Computed values

| compound | system | method | remark | result |
|---|---|---|---|---|
| Ta4 cluster adsorbed on clean ZrN(100) | lowest-energy structure found, unreacted with the surface | RPBE | the same calculation in r2SCAN+rVV10 missed its lab check | energy gain per atom on clustering of isolated adatoms (positive if clustering is favorable) 1.75 eV; energy to remove one atom from the cluster as an isolated adatom 3.30 eV; energy per atom relative to the bulk metal 1.75 eV; E<sub>b</sub> = (E<sub>slab</sub> + n E<sub>atom</sub> − E<sub>cluster</sub>/slab)/n 5.73 eV; energy required to break up into separate 2- and 2-atom clusters on the surface 2.68 eV |
| W5 cluster adsorbed on clean GaN(10-10) | lowest-energy structure found, unreacted with the surface | rev-vdW-DF2 | the same calculation in r2SCAN+rVV10 missed its lab check; the intact adatom is only metastable; a larger cell may hold a lower, longer shape; rests on an intact structure that is metastable against reacting with the surface | energy gain per atom on clustering of isolated adatoms (positive if clustering is favorable) 1.30 eV; energy to remove one atom from the cluster as an isolated adatom 2.12 eV |
| Fe4 cluster adsorbed on clean AlN(10-10) | lowest-energy structure found, unreacted with the surface | GGA-PBEsol | the same calculation in r2SCAN+rVV10 missed its lab check; the flat form isn't level | energy gain per atom on clustering of isolated adatoms (positive if clustering is favorable) 1.06 eV; energy to remove one atom from the cluster as an isolated adatom 1.67 eV; energy per atom relative to the bulk metal 1.64 eV; E<sub>b</sub> = (E<sub>slab</sub> + n E<sub>atom</sub> − E<sub>cluster</sub>/slab)/n 4.01 eV; energy required to break up into separate 2- and 2-atom clusters on the surface 1.18 eV |
| a 2-atom Re cluster on monolayer 1T-HfS2 | lowest form found, unreacted with the surface | rev-vdW-DF2 | the same calculation in r2SCAN+rVV10 missed its lab check; rests on an intact structure that is metastable against reacting with the surface; a cluster reacted with the surface in this method; its magnetic state differs between methods; the flat form isn't level | energy gain per atom on clustering of isolated adatoms (positive if clustering is favorable) -0.25 eV; energy to remove one atom from the cluster as an isolated adatom -0.49 eV; energy per atom relative to the bulk metal 4.05 eV; E<sub>b</sub> = (E<sub>slab</sub> + n E<sub>atom</sub> − E<sub>cluster</sub>/slab)/n 4.04 eV |
| In6 cluster adsorbed on clean RuO<sub>2</sub>(110) | lowest-energy structure found, unreacted with the surface | GGA-PBEsol | the same calculation in r2SCAN+rVV10 missed its lab check; a larger cell may hold a lower, longer shape; the slab's magnetism may be an artefact | energy gain per atom on clustering of isolated adatoms (positive if clustering is favorable) -0.09 eV; energy to remove one atom from the cluster as an isolated adatom -0.41 eV; E<sub>b</sub> = (E<sub>slab</sub> + n E<sub>atom</sub> − E<sub>cluster</sub>/slab)/n 2.99 eV; energy required to break up into separate 4- and 2-atom clusters on the surface -0.52 eV; energy required to break up into separate 3- and 3-atom clusters on the surface -0.42 eV |
| a 6-atom Sb cluster on Al(111) | lowest form found, unreacted with the surface | r²SCAN+rVV10 | this method missed its lab check | energy gain per atom on clustering of isolated adatoms (positive if clustering is favorable) -0.21 eV; energy to remove one atom from the cluster as an isolated adatom -0.21 eV; E<sub>b</sub> = (E<sub>slab</sub> + n E<sub>atom</sub> − E<sub>cluster</sub>/slab)/n 3.06 eV; energy required to break up into separate 4- and 2-atom clusters on the surface -0.05 eV; energy required to break up into separate 3- and 3-atom clusters on the surface -0.20 eV |
| a 4-atom Ir cluster on α-cristobalite SiO2(101) with 4.9 Cl per nm² | lowest form found, unreacted with the surface | HSE06+D3(BJ)//r²SCAN+rVV10 | the same calculation in r2SCAN+rVV10 missed its lab check; a much lower form may have been missed; rests on an intact structure that is metastable against reacting with the surface; the flat form may be barely stable, or a saddle; the heaped form may be barely stable, or a saddle | energy gain per atom on clustering of isolated adatoms (positive if clustering is favorable) 1.70 eV; E<sub>b</sub> = (E<sub>slab</sub> + n E<sub>atom</sub> − E<sub>cluster</sub>/slab)/n 3.25 eV |
| In_6 on hydroxylated monoclinic HfO<sub>2</sub>(-111), terminal OH density 2.3 nm⁻², bridging OH density 2.3 nm⁻² | lowest-energy structure found, unreacted with the surface | rev-vdW-DF2 | the same calculation in r2SCAN+rVV10 missed its lab check | energy gain per atom on clustering of isolated adatoms (positive if clustering is favorable) 0.42 eV; energy to remove one atom from the cluster as an isolated adatom 0.70 eV; E<sub>b</sub> = (E<sub>slab</sub> + n E<sub>atom</sub> − E<sub>cluster</sub>/slab)/n 1.79 eV; energy required to break up into separate 4- and 2-atom clusters on the surface 0.95 eV; energy required to break up into separate 3- and 3-atom clusters on the surface 1.14 eV |